the reaction Ru(Me-amd)2(CO)2* → Ru(Me-amd)(CO)2* + Me-amd* on Ru(10-11), Me-amd: N,N'-dimethylacetamidinate
functional: harmonic transition-state theory on optB88-vdW//rev-vdW-DF2
remark: the same calculation in rev-vdW-DF2 missed its lab check on barriers; a lower path, on which other bonds change too, may exist
log10 of the forward rate constant in s⁻¹ (200 °C): 11.0
log10 of the forward rate constant in s⁻¹ (300 °C): 11.4
log10 of the forward rate constant in s⁻¹ (400 °C): 11.7
log10 of the backward rate constant in s⁻¹ (300 °C, per site at unit coverages): 1.0
log10 of the reaction probability per collision from the gas (300 °C): 0.0

reaction Mo(CH2CHCH2)Cp(CO)2* + O* → Mo(CH2CCH2)Cp(CO)2* + OH* on Mo(111)
functional: harmonic transition-state theory on r²SCAN+rVV10//rev-vdW-DF2
remark: the same calculation in rev-vdW-DF2 missed its lab check on barriers
log10 of the forward rate constant in s⁻¹ (200 °C, per site at unit coverages): 1.2
log10 of the forward rate constant in s⁻¹ (300 °C, per site at unit coverages): 3.3
log10 of the forward rate constant in s⁻¹ (400 °C, per site at unit coverages): 4.8
log10 of the backward rate constant in s⁻¹ (300 °C, per site at unit coverages): -4.3

reaction Ir(MeCp)(chd)* → Ir(chd)* + (MeCp)* on Ir(211), chd: 1,3-cyclohexadiene
functional: harmonic transition-state theory on optB88-vdW//rev-vdW-DF2
remark: the same calculation in rev-vdW-DF2 missed its lab check on barriers
log10 of the forward rate constant in s⁻¹ (200 °C): 3.5
log10 of the forward rate constant in s⁻¹ (300 °C): 5.1
log10 of the forward rate constant in s⁻¹ (400 °C): 6.3
log10 of the backward rate constant in s⁻¹ (300 °C, per site at unit coverages): -6.9
log10 of the reaction probability per collision from the gas (300 °C): 0.0

cyclo[CH$_{2}$CH$_{2}$CH$_{2}$CHCH$_{2}$CH$_{2}$CHCH]* → cod* + H* on Rh(211), cod: 1,5-cyclooctadiene
functional: harmonic transition-state theory on optB88-vdW//rev-vdW-DF2
remark: the same calculation in rev-vdW-DF2 missed its lab check on barriers
log10 of the forward rate constant in s⁻¹ (200 °C): 11.3
log10 of the forward rate constant in s⁻¹ (300 °C): 11.7
log10 of the forward rate constant in s⁻¹ (400 °C): 12.0
log10 of the backward rate constant in s⁻¹ (300 °C, per site at unit coverages): 6.0